DFT results

At the HSE06 level, Sn substituting for Sb in Ba3Sb2P in P-62m (8.33% Sn) (remark: doubtful) shows a calculated widest gap near the Fermi level of 0.435 eV and a calculated gap between filled and empty levels of 0.435 eV.
According to r2SCAN, the point defect Fe_Ni in ScNi₂B in P3₂12, #153 (on 1 of 18 sublattice sites) has a substitution energy of 1.3 eV.
According to TASK, a (110) slab of KNa₂P (roughly 8 angstroms thick, using the ordered phase's crystallographic axes, outermost sodium atoms replaced by silver) has a work function of 2.7 eV.
At the PBEsol+DMFT level, the (010) surface of Ti4Fe2As3 in Amm2 (16.6 Å film) shows a calculated band gap of 0.0 eV.
According to HSE06+D3(BJ), the point defect La_Hf in Hf₃TiS₈ in R3̄m, #166 (on 1 of 12 sublattice sites) has a calculated widest gap near the Fermi level of 1.077 eV and a calculated gap between filled and empty levels of 0.000 eV.
At the PBEsol level, the point defect V_Pt× in Zr₂PtPdAl₂ in P6̄m2, #187 (supercell size: 36 atoms, reference: pure elements) shows a formation energy of 3.3 eV.
At the HSE06 level, the point defect V_O× (site 2 of 3) in MgZn₆O₇ in R3, #146 (supercell size: 28 atoms, reference: pure elements) (remark: doubtful: it includes the strain energy of another functional's geometry) shows a formation energy of 4.4 eV.
According to PBEsol, the point defect V_Sb× (4-fold site) in Ba₃Mg₂Cu₂Sb₄ in P3̄m1, #164 (supercell size: 44 atoms, reference: pure elements) has a formation energy of 2.9 eV.
At the PBEsol level, Zr₃RuRh₂ in P3̄m1, #164 shows a bulk modulus of 187 GPa.
According to r2SCAN-L, Sr2P in R-3m has a density of states within about 0.2 eV of the Fermi level of 0.488 states/eV per atom and a mean Fermi velocity of 3.595 10⁵ m/s.
According to r2SCAN+D3(BJ), the point defect P_Se (site 3 of 3) in Hf₃Sn₂S₇Se₃ in P3m1, #156 (on 1 of 9 sublattice sites) has a lattice constant a of 3.675 Å, a lattice constant c of 30.17 Å, a mean distance from the doped site to its 3 nearest neighbours of 2.591 Å and a change in volume per atom of -0.445 %.
According to PET-OMat-S (machine-learned potential), the (110) surface of Sr2AuSb in Fm-3m (5.5 Å film) has a surface energy of 0.5 J/m2.
At the r2SCAN level, Zr₃NbTi₂Ge₄ in Amm2, #38 shows a density of states within about 0.4 eV of the Fermi level of 0.708 states/eV per atom and an energy of mixing from Zr2TiGe2 and Nb2TiGe2 in the P4/mbm structure of 9.195 meV/atom.
According to LDA, the (100) surface of Zr₂AlSi₂ in Immm, #71 (film thickness 7.7 Å) has a work function of 4.5 eV.
According to r2SCAN, MgSc₃Fe₈ in R3m, #160 has a density of states within about 0.4 eV of the Fermi level of 0.759 states/eV per atom, a spin polarisation near the Fermi level of -29.28 % and a largest spin moment on one atom of 2.279 μB.
At the r2SCAN level, the (100) surface of Cs₂N₃Br in P4/mbm, #127 (film thickness 9.4 Å) shows an electron affinity of 0.7 eV.